Calculated properties

| Crystal | Space group | System | Method | Remark | Result | experiment |
|---|---|---|---|---|---|---|
| zinc-blende HgSe (110) | No. 216 | 10.9 Å film | HSE06 | - | conduction band minimum below the vacuum level 4.76 eV | - |
| hexagonal ordered Mo₀.₅W₀.₅S₂ | No. 187 | neutral W monovacancy, 24-atom cell | r2SCAN+D3(BJ) | - | mean outward displacement of first-shell atoms from the defect site 0.019 Å; largest atomic shift in the host crystal 0.095 Å | - |
| orthorhombic InI (001) | No. 63 | 7.0 Å film | r2SCAN | - | conduction band minimum below the vacuum level 3.27 eV | - |
| LiTiO2 | I41/amd | neutral C interstitial, 32-atom cell, from the pure elements | RPBE | doubtful: it includes the strain energy of another functional's geometry | E_f 5.32 eV | - |
| tetragonal ordered Hf₁.₅Zr₀.₅Au₃In₃ | No. 121 | - | PBE | - | DOS near EF (about ±0.4 eV) 0.613 states/eV per atom; ΔE_mix vs. P-4m2 Zr₂Au₃In₃ and P-4m2 Hf₂Au₃In₃ 5.654 meV/atom | - |
| layered alpha-LiAlO₂ | - | neutral H at an interstitial site, 28-atom cell | PBE+D3(BJ) | - | total magnetic moment per cell 1 Bohr magnetons; largest on-site spin moment 0.446 Bohr magnetons | - |
| zinc-blende AlP | F-43m | - | GW (G₀W₀@PBE) | - | computed energy gap 2.26 eV | band gap 2.5 eV (0 K) |
| rhombohedral PbSnSTe | No. 160 | - | PET-MAD-S 1.6 (machine-learned potential) | - | formation energy from the elements -0.45 eV/atom | - |
| GaAl3B2As4P2 | Cm | - | r2SCAN+rVV10 | - | CBM effective mass 0.29 m0 | - |
| MnZn2Te3 | Cm | Bi substituting for Te (next to 2 Mn and 2 Zn), 1 in 18 | PBE | - | a-axis lattice constant 7.656 Å; unit cell dimension b 13.23 Å; lattice constant c 4.367 Å; mean distance between the dopant and its 4 nearest neighbours 2.748 Å; atomic volume change ΔΩ/Ω0 0.180 % | - |
| rhombohedral ordered Sc₀.₅Al₀.₅N | No. 166 | S at the N position, 1 in 14 | PBE | doubtful: it includes the strain energy of another functional's geometry | substitution energy 2.29 eV | - |
| Mg2Zn | C2/m | (001) surface, 21.3 Å film | MACE-MPA-0 (machine-learned potential) | - | E_surf 0.68 J m-2 | - |
| ordered PtSTe₀.₂₅Se₀.₇₅ | - | Ga at the Pt position (next to 3 S and 3 Se) in a sheet, 25% Ga | PBE | - | computed maximum gap around the Fermi energy 0.869 eV; computed HOMO-LUMO gap 0.000 eV | - |
| orthorhombic ordered Zr₀.₅Ti₀.₅Si₂ (010) | No. 38 | 3.6 Å film | PBE | - | DOS near EF (about ±0.2 eV) 0.949 states/eV per atom | - |
| rhombohedral MnTi₂SnO₆ | No. 146 | neutral Mn antisite on the Sn site, 40-atom cell | PBEsol | - | mean outward displacement of first-shell atoms from the defect site -0.155 Å; largest atomic shift in the host crystal 0.294 Å | - |
| InGaZnO4 | R3m | neutral Ga vacancy, 28-atom cell, from the pure elements | LDA | doubtful: it includes the strain energy of another functional's geometry | E_f 9.19 eV | - |
| rhombohedral ordered Cd₀.₄Zn₀.₆S₀.₆Te₀.₄ (11-20) | No. 160 | 8.4 Å film | PBE | - | avg. NN distance rNN 2.455 Å; film thickness t from the outermost nuclear positions 7.678 Å; minimum nearest-neighbour distance 2.286 Å | - |
| monoclinic H₁₆AsP₃F₄ | No. 8 | - | PBE+D3(BJ) | - | mean interatomic distance between phosphorus and its 3 nearest neighbouring atoms 1.422 Å; mean interatomic distance between arsenic and its 3 nearest neighbouring atoms 1.519 Å | - |
| GaAlN2 | P4/mmm | - | r2SCAN+SOC | - | volume 8.8 Å³/atom | - |
| CuPt-ordered Ga2PAs | R3m | Cd substituting for Ga (next to 3 As and 1 P), 1 in 14 | PBE | - | substitution energy 1.37 eV | - |
| triclinic ordered Sb₂Se₁.₅Te₁.₅ | No. 2 | neutral Sb monovacancy (next to 2 Se and 4 Te), 30-atom cell | PBEsol | - | mean outward displacement of first-shell atoms from the defect site -0.040 Å; largest atomic shift in the host crystal 0.238 Å | - |
| hexagonal GaSe (11-20) | No. 194 | 3.8 Å film | PBE+SOC | - | DOS near EF (about ±0.4 eV) 0.421 states/eV per atom | - |
| tetragonal ordered Ti₀.₅Zr₀.₅O₂ | No. 119 | - | PBEsol | - | ω_max(Γ) of the simulation cell 831.0 cm^-1 | - |
| trigonal MnAs₂O₆ | No. 162 | neutral native Mn interstitial, 27-atom cell, from the pure elements | r2SCAN | doubtful: it includes the strain energy of another functional's geometry | E_f 1.19 eV | - |
| zinc-blende GaAs | F-43m | - | PET-MAD-S 1.6 (machine-learned potential) | - | longitudinal sound speed in the polycrystalline material 4.711 km/s; aggregate shear-wave velocity VS 2.781 km/s; Debye temperature ΘD from the average sound velocity 323.4 K | longitudinal speed of sound 5.09 km/s (298 K), transverse speed of sound 3.35 km/s (300 K), Debye temperature 355 K (zincblende) |
| In4Ga4Se3STe4 | - | sheet | PBE | doubtful | VBM depth below vacuum 5.41 eV | - |
| orthorhombic ordered Zn₀.₂₅Cd₀.₇₅S₀.₇₅Se₀.₂₅ | No. 38 | - | PBE | - | hole eff. mass (directional harmonic avg.) 0.270 m0; shear modulus (VRH average) 19.31 GPa; Young's modulus (Voigt–Reuss–Hill average) 51.76 GPa; ω_max(Γ) of the simulation cell 284.6 cm^-1; ΔE_mix vs. Amm2 Zn₄S₃Se and Amm2 Cd₄S₃Se 6.175 meV/atom; νH 0.340 | - |
| CsCl-type CsAu (110) | - | 12.4 Å film | PBE | - | VBM depth below vacuum 3.77 eV | CsAu (Pm-3m): ionisation energy 4 eV (photoemission threshold) |
| YAlN2 | R3m | (11-20) surface, 3.4 Å film | PBEsol | - | VBM depth below vacuum 3.33 eV | - |
| monoclinic Mo₃Se₅Te | No. 8 | - | r2SCAN+D3(BJ) | - | a-axis lattice constant 13.38 Å; unit cell dimension b 3.344 Å; lattice constant c 10.20 Å; mass density 7.002 g/cm^3; avg. NN distance rNN 2.545 Å; conventional-cell β 122.6 degrees | - |
| In5P4Sb | R3m | (11-20) surface, 4.2 Å film | vdW-DF-cx | - | VBM depth below vacuum 5.14 eV | - |
| NbRu2Al | P4/mmm | (110) surface, 4.4 Å film | PW91 | doubtful: it includes the strain energy of another functional's geometry | E_surf 2.22 J m-2 | - |